When a nanosheet of germanium monoxide is calculated with WC, the ionization potential (IP) is 5.78 eV.
We ran MS0 on the (100) surface of CdSbP (space group C2) (8.8 Å film) and found that its ionization potential (IP) is 4.98 eV.
When a (110) slab of calcium squarate (space group #141) (4.9 Å slab) is calculated with rVV10, the ionization potential (IP) is 6.84 eV.
We ran optB88-vdW on a (100) slab of Tl₂HgSnTe₄ (space group #121) (4.2 Å slab) and found that its ionization potential (IP) is 5.15 eV.
We ran MGGAC on a (100) slab of silver gallium sulfide (space group #31) (7.8 Å slab) and found that its ionization potential (IP) is 6.12 eV.
We ran DFT (r2SCAN) on a (100) slab of Hf₂N₂O (space group #12) (11.1 Å slab) and found that its ionization potential (IP) is 4.90 eV.
We ran HISS on a sheet of MnC2O6 (space group R-3) (2 layers) and found that its ionization potential (IP) is 9.80 eV.
When a slab cut parallel to the (100) plane of Na₂Tl₃Br₅ (ca. 13 Å thick, in the ordered crystal's own setting, outermost Tl sites occupied by Cs) is calculated with DFT-LDA, the ionization potential (IP) is 4.95 eV.
When a (11-20) slab of Sr₂Ag₂PBi (space group #156) (9.3 Å slab) is calculated with DFT (PBEsol), the ionization potential (IP) is 3.86 eV.
When a (11-20) slab of AlBNP (space group #156) (9.5 Å slab) is calculated with DFT-LDA, the ionization potential (IP) is 5.21 eV.
When a sheet of Ga2SeS (space group P-3m1) (1 layer) is calculated with PBEsol+D3(BJ) (remark: doubtful), the ionization potential (IP) is 5.86 eV.
We ran hybrid DFT (HSE06) on the (010) surface of Ga3Al2NP4 (space group Cm) (3.7 Å film) and found that its ionization potential (IP) is 6.39 eV.
We ran DFT (r2SCAN) on the (11-20) surface of LaLuO3 (space group P63/mmc) (3.8 Å film) and found that its ionization potential (IP) is 5.01 eV.
We ran hybrid DFT (HSE06) on the (100) surface of NiAsS (space group Pca21) (5.6 Å film) and found that its ionization potential (IP) is 5.38 eV.
When a (100) slab of scandium tantalate (space group #31) (3.9 Å slab) is calculated with r²SCAN+rVV10, the ionization potential (IP) is 7.93 eV.
When a (100) slab of Zn₃SSeTe (space group #44) (4.0 Å slab) is calculated with DFT (r2SCAN), the ionization potential (IP) is 5.45 eV.